DFT results

one nickel atom incorporated on the titanium sublattice of C54-type TiSi2 at 1.0 Å below the silicon-terminated (111) face, a < b < c setting by r2SCAN+rVV10 on rescaled rev-vdW-DF2 geometries (remark: the same calculation in rev-vdW-DF2 missed its lab check on pure metals; the clean surface is partly reconstructed) → substitutional formation energy referenced to ferromagnetic solid Ni and to solid Ti 0.95 eV, seg. energy (ref. like site at depth 4.7 Å, negative favors this site) -1.28 eV
low-cristobalite SiO2(101) with 4.9 single silanol groups per square nanometre, reaction O-Hf(C5H5)(NMe2)2* + H2 → O-HfH(C5H5)(NMe2)* + HNMe2 (co-reactant's ligand exchange; following O-H* + HfCp(NMe2)3 → O-Hf(C5H5)(NMe2)2* + HNMe2; the grafted Hf is bonded to one O of the surface), periodic surface cell, 1.63 nm² by r2SCAN+rVV10 (remark: other bonds change too) → ZPE(separated products) − ZPE(separated reactants) 0.18 eV
MeOH adsorbed on fluorinated monoclinic ZrO2(-111), with 18.0 F per nm², molecular adsorbate, areal density 0.75 nm⁻² by r2SCAN+rVV10 (remark: the surface is metastable, as it has a lower form; a bond of the surface opens) → surface preparation energy (distortion to the adsorption geometry) 0.57 eV, deformation energy of the adsorbate 0.04 eV, adsorbate-surface interaction energy E_int at the adsorbed geometry -1.89 eV, nonlocal vdW term of the adsorption energy -0.22 eV, change in zero-point vibrational energy on adsorption 0.09 eV, maximum adsorbate vibrational wavenumber (harmonic approximation) 3424 cm⁻¹
Mo_Hf defect in a free-standing 1T-HfS2 monolayer by dielectric-dependent range-separated hybrid r2SCAN → favored charge state with the Fermi energy at the gap centre -1 e, most positive thermodynamically stable charge 2 e, lowest stable charge state -1 e